| Formula | Symmetry | Case | Functional | Remark | Result |
|---|---|---|---|---|---|
| bare W(110) surface | - | reaction Hf(OtBu)4 → C16H35HfO4* + H* (by C-H scission; Hf(OtBu)4 = tetrakis(tert-butoxo)hafnium) at a full inhibitor layer of pyridine (bound by pyridine → C5H4N* + ½ H2; 4.7 per nm²), 1.48 nm² cell, gas at 10 Pa | transition-state theory on rev-vdW-DF2//r²SCAN+rVV10 | not checked against measurements; assumes that the H is carried off; the inhibitors move aside, over an unknown barrier; with estimated vibrations | log10 of the net rate per site in s⁻¹, ignoring competing reactions (150 °C) -33.5; log10 of the net rate per site in s⁻¹, ignoring competing reactions (250 °C) -28.5; log10 of the net rate per site in s⁻¹, ignoring competing reactions (350 °C) -25.1 |
| gas-phase dissociation SnMe(SiH3) → Sn(SiH3) + CH3 | - | - | B2GP-PLYP-D3(BJ)//ωB97X-D3(BJ) | not checked against measurements | bond dissociation energy at 0 K 2.24 eV |
| Hdmap adsorbed on Ni/Si-terminated NiSi(111) | - | Hdmap: 1-dimethylamino-2-propanol | optB88-vdW//rev-vdW-DF2 | the same calculation in rev-vdW-DF2 missed its lab check on binding energies | harmonic free energy of adsorption at 10 Pa (200 °C) 0.02 eV; harmonic free energy of adsorption at 10 Pa (300 °C) 0.30 eV; harmonic free energy of adsorption at 10 Pa (400 °C) 0.58 eV |
| amorphous InGaZnO₄ | - | O atom (bonded to 1 In, 2 Ga and 1 Zn; to 2 Ga and 1 Zn without the defect; 3.69 Å from the defect) at interstitial H (charge -1; as H on metal; nearest metals In at 1.7 Å, Ga at 1.9 Å, Ga at 2.9 Å, In at 3.4 Å and In at 3.5 Å) | LAK on r²SCAN geometries | such values missed their lab check; a learned potential made the glass; usually not the lowest form at this charge | quadrupole coupling C_Q of ¹⁷O 1.33 MHz |
| Ir | Fm-3m | in tension along [111], other stresses relaxed | RPBE | not checked against measurements; in r2SCAN an instability sets in before the peak | engineering tensile strain at the peak stress 17.5 % |
| hydrogen-passivated Si(100)-2×1 surface with a single H on every dimer atom | - | C atom (in C2H5; bonded to 3 H and C) of reacted C2H4 (turned into C2H5 (with H from the slab, on Si)), coverage 0.85 per nm² | r²SCAN ΔSCF on r²SCAN+rVV10 geometries | other products may be lower | core-level C 1s binding energy (from the vacuum level of the adsorbate-free surface, calibrated to one measured line) 289.35 eV |
| SiO₂ (amorphous, surface OH: 4.1 nm⁻²) | - | band of the Si-O stretch of OH bonded to Si (mixed with the motion of the slab's own bonds; the lower in wavenumber of 2 such; one mode per cell) at the reacting site after the step O-H* + Hf(NEtMe)4 → O-Hf(NEtMe)3* + HNEtMe, 1.5 nm² cell | r²SCAN+rVV10 | not checked against measurements; one small patch, and a learned potential made the glass; the product may have lower forms | infrared intensity (per cell, field normal to the surface) 4.7 km/mol |
| WSi₂(0 0 1) surface | I4/mmm | outer planes as cut: W/Si/Si/W at depths of 0.0/1.3/2.6/3.9 Å, axes: 3.2 × 3.2 × 7.9 Å | RPBE//rev-vdW-DF2 | not checked against measurements | surface energy (at mid-range chemical potentials) 4.11 J/m² |
| hydrogen interstitial defect in amorphous In-Ga-Zn oxide of metal composition In:Ga:Zn = 2:1:3 | - | 162-atom sample no. 4, Fermi level at the conduction band minimum, against ½H2 | HISS | a learned potential made the glass; not checked against measurements; the trap may ionise in a larger cell | formation energy at the most stable site (charge -1, as a hydroxyl beside two trapped electrons) -0.07 eV |
| symmetric (331)[11̄0] tilt boundary of a rutile SnO₂ bicrystal | - | - | GGA-PBEsol | not checked against measurements; a lower structure may exist | work of separation 1.53 J/m² |
| Si₃N₄ on (001) silicon | - | Si atom (bonded to 1 H at 1.48 Å and 3 Si at 2.31 to 2.33 Å; bonded to the added H; 5.4 Å into the Si from the interface) at a Si vacancy with added 2 H (charge 0; 4.3 Å into the Si from the interface) in a stack | HSE06 ΔSCF | atoms' shifts narrowly missed their lab check; one small model of the interface; the frozen core made Si's shifts 12% too large in test molecules | core-level Si 2p binding-energy shift (relative to the same atom without the defect) -0.13 eV |
| extra Mo atom in hydrogenated amorphous silicon carbide (SiC:H) with 42% H | - | Fermi level at mid-gap | r²SCAN | not checked against measurements; the glass is a bond-switching model; no lower charge was tried | most stable charge state 0.00 e |
| gas-phase abstraction Ni(tmeda)Cl2 + H → Ni(tmeda)Cl + HCl | - | tmeda: tetramethylethylenediamine | ωB97X-D3(BJ) | - | Hirshfeld charge on the Ni in the first product -0.02 e; H-Cl distance (new bond in the second product) 1.28 Å; H-Cl Mayer bond order (new bond in the second product) 0.99 |
| bare (010) face of beta-Ga₂O₃ | - | surface Ga atom (bonded to 3 O, and to Cl of the adsorbate; 0.1 Å above the adsorbate-free surface's top heavy atom; one of 2 alike) beside the adsorbed product of the step HfCl4 → HfCl3* + Cl*, coverage 0.73 per nm² | r²SCAN ΔSCF on r²SCAN+rVV10 geometries | its lab check passed, but had no case like this; the surface is metastable, as it has a lower form; its calibration, in a metal, may not carry over; the product may have lower forms | core-level Ga 2p3/2 binding energy (from the vacuum level of the adsorbate-free surface, calibrated to one measured line) 1123.28 eV |
| the gas-phase dissociative ionization e⁻ + SiH3(OMe) → SiH3⁺ + OCH3 + 2 e⁻ | - | - | ωB97M-V//ωB97X-D3(BJ) | not checked against measurements | thermochemical threshold energy at 0 K 12.66 eV |
| 4H-SiC | P6₃mc | W interstitial, 4H polytype, charge +1, spin 1/2, about C3v symmetry, nucleus: C with 4 Si at 1.88 to 2.00 Å and 1 W at 2.31 Å, 2.31 Å from the atom with the most spin, mean of 3 alike | HSE | - | principal ¹³C hyperfine value (smallest in size) -4.84 MHz; principal ¹³C hyperfine value (middle in size) -5.57 MHz; principal ¹³C hyperfine value (largest in size) -5.96 MHz; core-polarization part of the isotropic ¹³C hyperfine coupling 0.64 MHz |